With rev-vdW-DF2//r²SCAN+rVV10, we obtain for HBr on amorphous Al<sub>2</sub>O<sub>3</sub> with fluorine at 7.2 per nm² (undissociated, 0.90 molecules/nm²) (remark: not checked against measurements; one small patch, and a learned potential made the glass; the surface is metastable, as it has a lower form; a bond of the surface opens) an adsorption energy (negative if bound) of -0.59 eV.